Simulation summary

At the HSE06@PBE level, an isolated sheet of WMoO6 (uniaxial ΔL/L_0 = +2% along the in-plane direction orthogonal to a shortest lattice vector) (remark: doubtful) shows a CBM depth below vacuum of 6.75 eV.

At the PBE level, an isolated sheet of Bi2Ga2SeTe2S3 (remark: doubtful) shows a CBM depth below vacuum of 5.06 eV.

According to LDA, a sheet of InI has a CBM depth below vacuum of 3.01 eV.

According to PBE, an isolated sheet of Cd2AsI (remark: doubtful) has a CBM depth below vacuum of 3.92 eV.

At the HSE03 level, an isolated sheet of Hf3ZrSe8 shows a CBM depth below vacuum of 4.94 eV.

According to SCAN, an isolated sheet of plumbous chloride has a CBM depth below vacuum of 4.24 eV.

According to PBEsol, an isolated sheet of HgGeS2 (lattice fixed to that of HgGeSe2) (remark: doubtful) has a CBM depth below vacuum of 5.43 eV.

According to LDA, an isolated sheet of Sn3Ge5S4Se4 (remark: doubtful) has a CBM depth below vacuum of 4.16 eV.